Computed values

Task: estimate the PET-OMAD-S+D3(BJ) (machine-learned potential) result for AlGaP2 (space group P-4m2, tetragonal).
Answer: energy of mixing from AlP and GaP in the F-43m structure 4.112 meV/atom

Task: estimate the LDA result for Cl at the Se position (3-fold site) in GeSc2Se2Te2 (space group R3m, rhombohedral) (1 of 8 replaced).
Answer: density of states within about 0.4 eV of the Fermi level 0.305 states/eV per atom

Q: What does PBE give for neutral antisite Hf on the Ge sublattice in Hf2Ge (space group I4/mcm, tetragonal) ((001)-oriented, in-plane biaxial strain of -2%, supercell size 24 atoms)?
A: The mean outward shift of the defect site's first shell of neighbours is 0.053 Å and the largest shift of a host atom is 0.071 Å.

Q: What does SevenNet-0 (machine-learned potential) give for NiCu3 (space group R-3m)?
A: The volume is 11.5 Å³ per atom.